First-principles data

crystal; space group; theory; result
In1 Pd1 Te1; F-43m; r2SCAN; "plasma frequency 4.68 eV; rms Fermi velocity ⟨v_F²⟩^(1/2) 6.50 ×10⁵ m/s; resistivity–mean free path product (ρλ) 16.1 ×10⁻¹⁶ Ω m²"
Cu1 In3 Pd2; P4/mmm; r2SCAN; "plasma frequency 6.71 eV; rms Fermi velocity ⟨v_F²⟩^(1/2) 10.0 ×10⁵ m/s; resistivity–mean free path product (ρλ) 11.7 ×10⁻¹⁶ Ω m²; min. plasma freq. 5.59 eV; maximum plasma frequency 7.20 eV; resistivity–mean free path product along the best axis 10.5 ×10⁻¹⁶ Ω m²"
Bi1 Pd2 Sr2; C2/c; r2SCAN+rVV10; "plasma frequency 2.00 eV; rms Fermi velocity ⟨v_F²⟩^(1/2) 3.05 ×10⁵ m/s; resistivity–mean free path product (ρλ) 39.8 ×10⁻¹⁶ Ω m²; min. plasma freq. 1.68 eV; maximum plasma frequency 2.36 eV; resistivity–mean free path product along the best axis 31.9 ×10⁻¹⁶ Ω m²"
Ni1 Sb1 Se1; Pmn21; r2SCAN; "plasma frequency 3.89 eV; rms Fermi velocity ⟨v_F²⟩^(1/2) 4.71 ×10⁵ m/s; resistivity–mean free path product (ρλ) 16.4 ×10⁻¹⁶ Ω m²; min. plasma freq. 3.54 eV; maximum plasma frequency 4.13 eV; resistivity–mean free path product along the best axis 14.7 ×10⁻¹⁶ Ω m²"
ErNi5Si3; Pnma; r2SCAN; "plasma frequency 2.75 eV; rms Fermi velocity ⟨v_F²⟩^(1/2) 2.96 ×10⁵ m/s; resistivity–mean free path product (ρλ) 20.7 ×10⁻¹⁶ Ω m²; min. plasma freq. 1.95 eV; maximum plasma frequency 3.73 eV; resistivity–mean free path product along the best axis 11.8 ×10⁻¹⁶ Ω m²"
Rh6Zn5Si; Immm; r2SCAN; "plasma frequency 5.94 eV; rms Fermi velocity ⟨v_F²⟩^(1/2) 7.26 ×10⁵ m/s; resistivity–mean free path product (ρλ) 10.5 ×10⁻¹⁶ Ω m²; min. plasma freq. 5.78 eV; maximum plasma frequency 6.08 eV; resistivity–mean free path product along the best axis 10.3 ×10⁻¹⁶ Ω m²"
Al1 In2 Pt3 Zr3; Amm2; r2SCAN; "plasma frequency 3.01 eV; rms Fermi velocity ⟨v_F²⟩^(1/2) 5.29 ×10⁵ m/s; resistivity–mean free path product (ρλ) 29.3 ×10⁻¹⁶ Ω m²; min. plasma freq. 0.83 eV; maximum plasma frequency 5.07 eV; resistivity–mean free path product along the best axis 10.3 ×10⁻¹⁶ Ω m²"
FeGeIrO6; P-31c; r2SCAN+U; "plasma frequency 0.95 eV; rms Fermi velocity ⟨v_F²⟩^(1/2) 1.61 ×10⁵ m/s; resistivity–mean free path product (ρλ) 96.1 ×10⁻¹⁶ Ω m²; min. plasma freq. 0.40 eV; maximum plasma frequency 1.13 eV; resistivity–mean free path product along the best axis 69.9 ×10⁻¹⁶ Ω m²"
As1 Ba2 Se4; P21/m; r2SCAN+rVV10; "plasma frequency 1.40 eV; rms Fermi velocity ⟨v_F²⟩^(1/2) 2.52 ×10⁵ m/s; resistivity–mean free path product (ρλ) 67.9 ×10⁻¹⁶ Ω m²; min. plasma freq. 0.53 eV; maximum plasma frequency 1.75 eV; resistivity–mean free path product along the best axis 44.3 ×10⁻¹⁶ Ω m²"
Hf1 Mg1 Sn2; R-3m; r2SCAN; "plasma frequency 5.90 eV; rms Fermi velocity ⟨v_F²⟩^(1/2) 9.13 ×10⁵ m/s; resistivity–mean free path product (ρλ) 13.8 ×10⁻¹⁶ Ω m²; min. plasma freq. 2.46 eV; maximum plasma frequency 7.02 eV; resistivity–mean free path product along the best axis 10.1 ×10⁻¹⁶ Ω m²"
Au3 Pd4; C2/m; r2SCAN; "plasma frequency 5.13 eV; rms Fermi velocity ⟨v_F²⟩^(1/2) 4.62 ×10⁵ m/s; resistivity–mean free path product (ρλ) 9.98 ×10⁻¹⁶ Ω m²; min. plasma freq. 4.45 eV; maximum plasma frequency 5.91 eV; resistivity–mean free path product along the best axis 6.97 ×10⁻¹⁶ Ω m²"
Ga5 In1 Pd2; Immm; r2SCAN; "plasma frequency 6.39 eV; rms Fermi velocity ⟨v_F²⟩^(1/2) 9.14 ×10⁵ m/s; resistivity–mean free path product (ρλ) 11.5 ×10⁻¹⁶ Ω m²; min. plasma freq. 4.55 eV; maximum plasma frequency 7.32 eV; resistivity–mean free path product along the best axis 8.90 ×10⁻¹⁶ Ω m²"
Bi4 Cd2 Sr1 Yb1; I4mm; r2SCAN+rVV10; "plasma frequency 3.44 eV; rms Fermi velocity ⟨v_F²⟩^(1/2) 5.78 ×10⁵ m/s; resistivity–mean free path product (ρλ) 31.0 ×10⁻¹⁶ Ω m²; min. plasma freq. 1.05 eV; maximum plasma frequency 4.15 eV; resistivity–mean free path product along the best axis 23.1 ×10⁻¹⁶ Ω m²"
Ni1 Pt1 Rh1 V1; I-4m2; r2SCAN; "plasma frequency 3.89 eV; rms Fermi velocity ⟨v_F²⟩^(1/2) 3.05 ×10⁵ m/s; resistivity–mean free path product (ρλ) 11.2 ×10⁻¹⁶ Ω m²; min. plasma freq. 3.85 eV; maximum plasma frequency 3.90 eV; resistivity–mean free path product along the best axis 10.5 ×10⁻¹⁶ Ω m²"
Fe1 Pd9 Sc2; P4/mmm; r2SCAN; "plasma frequency 3.69 eV; rms Fermi velocity ⟨v_F²⟩^(1/2) 3.64 ×10⁵ m/s; resistivity–mean free path product (ρλ) 15.4 ×10⁻¹⁶ Ω m²; min. plasma freq. 2.93 eV; maximum plasma frequency 4.02 eV; resistivity–mean free path product along the best axis 13.4 ×10⁻¹⁶ Ω m²"
Ag2 Au1 Ga8; C2/m; r2SCAN; "plasma frequency 6.04 eV; rms Fermi velocity ⟨v_F²⟩^(1/2) 9.38 ×10⁵ m/s; resistivity–mean free path product (ρλ) 13.4 ×10⁻¹⁶ Ω m²; min. plasma freq. 5.08 eV; maximum plasma frequency 7.01 eV; resistivity–mean free path product along the best axis 10.7 ×10⁻¹⁶ Ω m²"
Au4 Ca1 Pt2; I4/mmm; r2SCAN; "plasma frequency 4.59 eV; rms Fermi velocity ⟨v_F²⟩^(1/2) 6.12 ×10⁵ m/s; resistivity–mean free path product (ρλ) 15.4 ×10⁻¹⁶ Ω m²; min. plasma freq. 3.51 eV; maximum plasma frequency 5.04 eV; resistivity–mean free path product along the best axis 13.1 ×10⁻¹⁶ Ω m²"
Mo1 Ni1 Zr4; F-43m; r2SCAN; "plasma frequency 1.53 eV; rms Fermi velocity ⟨v_F²⟩^(1/2) 1.48 ×10⁵ m/s; resistivity–mean free path product (ρλ) 34.3 ×10⁻¹⁶ Ω m²"
Ge1 Sn1 Te3; P-31m; r2SCAN+rVV10; "plasma frequency 2.52 eV; rms Fermi velocity ⟨v_F²⟩^(1/2) 4.02 ×10⁵ m/s; resistivity–mean free path product (ρλ) 37.4 ×10⁻¹⁶ Ω m²; min. plasma freq. 2.48 eV; maximum plasma frequency 2.54 eV; resistivity–mean free path product along the best axis 33.5 ×10⁻¹⁶ Ω m²"
Mn2 Si1; I4/mmm; r2SCAN; "plasma frequency 1.79 eV; rms Fermi velocity ⟨v_F²⟩^(1/2) 2.10 ×10⁵ m/s; resistivity–mean free path product (ρλ) 41.3 ×10⁻¹⁶ Ω m²; min. plasma freq. 1.64 eV; maximum plasma frequency 1.85 eV; resistivity–mean free path product along the best axis 34.4 ×10⁻¹⁶ Ω m²"
In2 Na3 Pd3; P-62m; r2SCAN; "plasma frequency 4.55 eV; rms Fermi velocity ⟨v_F²⟩^(1/2) 6.31 ×10⁵ m/s; resistivity–mean free path product (ρλ) 16.5 ×10⁻¹⁶ Ω m²; min. plasma freq. 4.12 eV; maximum plasma frequency 5.30 eV; resistivity–mean free path product along the best axis 11.3 ×10⁻¹⁶ Ω m²"
Au4 Ba1 Ga2 Mg1; R-3m; r2SCAN; "plasma frequency 5.52 eV; rms Fermi velocity ⟨v_F²⟩^(1/2) 7.96 ×10⁵ m/s; resistivity–mean free path product (ρλ) 13.7 ×10⁻¹⁶ Ω m²; min. plasma freq. 2.61 eV; maximum plasma frequency 6.51 eV; resistivity–mean free path product along the best axis 10.3 ×10⁻¹⁶ Ω m²"
Ca2Pt6AlB; R-3m; r2SCAN; "plasma frequency 3.96 eV; rms Fermi velocity ⟨v_F²⟩^(1/2) 5.17 ×10⁵ m/s; resistivity–mean free path product (ρλ) 17.0 ×10⁻¹⁶ Ω m²; min. plasma freq. 3.81 eV; maximum plasma frequency 4.03 eV; resistivity–mean free path product along the best axis 16.0 ×10⁻¹⁶ Ω m²"
U2RuC2; I4/mmm; r2SCAN; "plasma frequency 2.95 eV; rms Fermi velocity ⟨v_F²⟩^(1/2) 3.58 ×10⁵ m/s; resistivity–mean free path product (ρλ) 22.3 ×10⁻¹⁶ Ω m²; min. plasma freq. 0.65 eV; maximum plasma frequency 3.58 eV; resistivity–mean free path product along the best axis 15.2 ×10⁻¹⁶ Ω m²"
Th2Al; I4/mcm; r2SCAN; "plasma frequency 3.90 eV; rms Fermi velocity ⟨v_F²⟩^(1/2) 4.07 ×10⁵ m/s; resistivity–mean free path product (ρλ) 14.3 ×10⁻¹⁶ Ω m²; min. plasma freq. 3.48 eV; maximum plasma frequency 4.63 eV; resistivity–mean free path product along the best axis 10.2 ×10⁻¹⁶ Ω m²"
Au1 Y2 Zn16; R3m; r2SCAN; "plasma frequency 3.82 eV; rms Fermi velocity ⟨v_F²⟩^(1/2) 5.85 ×10⁵ m/s; resistivity–mean free path product (ρλ) 21.4 ×10⁻¹⁶ Ω m²; min. plasma freq. 3.69 eV; maximum plasma frequency 3.89 eV; resistivity–mean free path product along the best axis 20.1 ×10⁻¹⁶ Ω m²"
C4 Ni13 Tm4; Cmmm; r2SCAN; "plasma frequency 2.04 eV; rms Fermi velocity ⟨v_F²⟩^(1/2) 2.02 ×10⁵ m/s; resistivity–mean free path product (ρλ) 26.7 ×10⁻¹⁶ Ω m²; min. plasma freq. 1.82 eV; maximum plasma frequency 2.15 eV; resistivity–mean free path product along the best axis 24.3 ×10⁻¹⁶ Ω m²"
Gd3IrGa2AlGe2; Amm2; r2SCAN; "plasma frequency 2.46 eV; rms Fermi velocity ⟨v_F²⟩^(1/2) 4.58 ×10⁵ m/s; resistivity–mean free path product (ρλ) 39.0 ×10⁻¹⁶ Ω m²; min. plasma freq. 2.36 eV; maximum plasma frequency 2.60 eV; resistivity–mean free path product along the best axis 30.9 ×10⁻¹⁶ Ω m²"
Ca2 Ru1 Si2; C2/m; r2SCAN; "plasma frequency 2.79 eV; rms Fermi velocity ⟨v_F²⟩^(1/2) 3.69 ×10⁵ m/s; resistivity–mean free path product (ρλ) 24.6 ×10⁻¹⁶ Ω m²; min. plasma freq. 2.16 eV; maximum plasma frequency 3.43 eV; resistivity–mean free path product along the best axis 16.9 ×10⁻¹⁶ Ω m²"
Rh2 Sn2 Sr1; I4/mmm; r2SCAN; "plasma frequency 3.88 eV; rms Fermi velocity ⟨v_F²⟩^(1/2) 6.36 ×10⁵ m/s; resistivity–mean free path product (ρλ) 21.8 ×10⁻¹⁶ Ω m²; min. plasma freq. 3.43 eV; maximum plasma frequency 4.64 eV; resistivity–mean free path product along the best axis 18.1 ×10⁻¹⁶ Ω m²"
Au3 Ni2 Zn4; C2/m; r2SCAN; "plasma frequency 6.45 eV; rms Fermi velocity ⟨v_F²⟩^(1/2) 8.48 ×10⁵ m/s; resistivity–mean free path product (ρλ) 10.4 ×10⁻¹⁶ Ω m²; min. plasma freq. 5.71 eV; maximum plasma frequency 7.25 eV; resistivity–mean free path product along the best axis 8.54 ×10⁻¹⁶ Ω m²"
Ir1 P1 W1; Pnma; r2SCAN; "plasma frequency 1.29 eV; rms Fermi velocity ⟨v_F²⟩^(1/2) 2.51 ×10⁵ m/s; resistivity–mean free path product (ρλ) 80.3 ×10⁻¹⁶ Ω m²; min. plasma freq. 1.00 eV; maximum plasma frequency 1.62 eV; resistivity–mean free path product along the best axis 52.7 ×10⁻¹⁶ Ω m²"